Crystal & Case & Method & Remark & Result \\
\hline
reaction Ir(CH2CHCHCH2)(Cp)* → Ir(cyclo[CCHCHCHCH])(CH2CHCHCH2)* + H* on Ir(211) precovered with 7.7 NH per nm² & surface cell area 1.82 nm² & optB88-vdW//rev-vdW-DF2 & the same calculation in rev-vdW-DF2 missed its lab check on clean surfaces' barriers & activation energy (Ea) relative to the adsorbed reactant state 1.31 eV; ΔΔE_TS (covered − clean, each vs. gas phase) 3.28 eV \\
reaction Rh(EtCp)(chd)* → Rh(cyclo[CH2CHCHCHCHCH])(EtCp)* + H* on Rh(211) precovered with 1.1 (EtCp) per nm² & 1.78 nm² cell, chd: 1,3-cyclohexadiene & r2SCAN+rVV10//rev-vdW-DF2 & the same calculation in rev-vdW-DF2 missed its lab check on clean surfaces' barriers; an adsorbate's ring lies on the surface, and has nearly left its metal; the slab's lower magnetic state isn't used & activation energy (Ea) relative to the adsorbed reactant state 0.59 eV \\
the reaction Mo((CH3)3CN)2(N(CH3)2)2* → Mo(CH3C(CH2)(CH3)N)((CH3)3CN)(N(CH3)2)2* + H* on Mo(110) precovered with 4.6 CO per nm² & 1.75 nm² cell & RPBE//rev-vdW-DF2 & - & activation energy (Ea) relative to the adsorbed reactant state 0.93 eV; ΔΔE_TS (covered − clean, each vs. gas phase) 0.27 eV \\
reaction Ru(CH2CHCHCH2)(PhEt)* → Ru(CH2CHCHCH2)* + PhEt* on Ru(0001) precovered with 7.5 CO per nm² & 1.59 nm² cell, PhEt: ethylbenzene & rev-vdW-DF2 & this method missed its lab check on clean surfaces' barriers; an adsorbate's ring lies on the surface, and has nearly left its metal; an adsorbed state may be short-lived & activation energy (Ea) relative to the adsorbed reactant state 0.34 eV \\
loss of one F atom from adsorbed AlH(CH3)F to the Al/Ru-terminated RuAl(110) surface, leaving AlH(CH3)* and F* & - & RPBE//rev-vdW-DF2 & the top lies below the separated reactants or products & activation energy (Ea) relative to the adsorbed reactant state 0.45 eV; transition-state energy relative to the gas-phase reactant -1.63 eV \\
reaction Al(EtCp)I* → Al(EtCp)* + I* on Al-terminated Ni2Al3(10-11) & - & RPBE//rev-vdW-DF2 & - & activation energy (Ea) relative to the adsorbed reactant state 0.08 eV \\
AlI3(ads) → AlI2(ads) + I(ads) on Al-terminated Al3Ta(110), CH3O-precovered at 8.6 nm⁻² & surface cell area 1.4 nm² & optB88-vdW//rev-vdW-DF2 & the same calculation in rev-vdW-DF2 missed its lab check on clean surfaces' barriers; an adsorbed state may be short-lived; the layer has a lower arrangement that the search missed; the surface itself rearranges; only an estimate, as no saddle converged & activation energy (Ea) relative to the adsorbed reactant state 0.64 eV \\
loss of one H atom from adsorbed Hf(NH3)F3 to the Hf/N-terminated HfN(100) surface, leaving Hf(NH2)F3* and H* & - & r2SCAN+rVV10//rev-vdW-DF2 & the same calculation in rev-vdW-DF2 missed its lab check; the barrier may be too low, as DFT didn't follow the whole path & activation energy (Ea) relative to the adsorbed reactant state 0.07 eV \\
splitting of SiF2N(CH3)2* into N(CH3)2* + SiF2* on the mixed cobalt/silicon-terminated CoSi2(110) surface & - & optB88-vdW//rev-vdW-DF2 & the same calculation in rev-vdW-DF2 missed its lab check; the saddle has no imaginary mode on a rigid slab & activation energy (Ea) relative to the adsorbed reactant state 0.65 eV \\
the reaction CH2CN* → CHCN* + H* on Al/Cu-terminated η2-CuAl(001) (axes b < c < a) & - & RPBE//rev-vdW-DF2 & - & activation energy (Ea) relative to the adsorbed reactant state 1.33 eV \\
the reaction SiCl4* → SiCl3* + Cl* on Ni/Si-terminated NiSi(111) precovered with 6.9 CO per nm² & 1.16 nm² cell & rev-vdW-DF2 & this method missed its lab check on clean surfaces' barriers; the surface itself rearranges & activation energy (Ea) relative to the adsorbed reactant state 1.67 eV; transition-state energy relative to the gas-phase reactant 1.16 eV; ΔΔE_TS (covered − clean, each vs. gas phase) 1.05 eV \\
the reaction AlH3(N(CH3)3)* → AlH2(N(CH3)3)* + H* on Al/Ni-terminated NiAl(110) precovered with 1.2 iPr-amd per nm² & 1.64 nm² cell, iPr-amd: N,N'-diisopropylacetamidinate & rev-vdW-DF2 & this method missed its lab check on clean surfaces' barriers & activation energy (Ea) relative to the adsorbed reactant state 0.16 eV; transition-state energy relative to the gas-phase reactant -1.47 eV \\
SiClI3(ads) → SiClI2(ads) + I(ads) on tetragonal MoSi2(110) (Mo/Si termination) & - & rev-vdW-DF2 & this method missed its lab check; the barrier may be too low, as DFT didn't follow the whole path & activation energy (Ea) relative to the adsorbed reactant state 0.31 eV; transition-state energy relative to the gas-phase reactant -2.84 eV \\
reaction Cu(P(CH3)3)(Cp)* → Cu(P(CH3)3)* + (Cp)* on Al-terminated θ-CuAl2(001) precovered with 16.4 H per nm² & surface cell area 1.83 nm² & RPBE//rev-vdW-DF2 & the surface itself rearranges; the layer rearranges into a higher form than its reference, and a lower one may exist; the saddle has no imaginary mode on a rigid slab; may include a further rebuilding of the surface; the reactant is unbound in this method, so this means little; the top lies below the separated reactants or products & activation energy (Ea) relative to the adsorbed reactant state -0.50 eV \\
reaction Co(iPr-amd)2* → Co(CH3CH(CH2)NC(CH3)NCH(CH3)CH3)(iPr-amd)* + H* on Co/Si-terminated CoSi(100) precovered with 3.8 I per nm² & 1.56 nm² cell, iPr-amd: N,N'-diisopropylacetamidinate & r2SCAN+rVV10//rev-vdW-DF2 & the same calculation in rev-vdW-DF2 missed its lab check on clean surfaces' barriers; the energy of spin polarization is rev-vdW-DF2's; the barrier may be too high, as the path starts above the reactants' lowest state; the search may have missed a lower arrangement of the layer; the slab's lower magnetic state isn't used; may be off by tenths of an eV, from the treatment of spin; may be bound too weakly, as this method favours another spin & activation energy (Ea) relative to the adsorbed reactant state 0.71 eV \\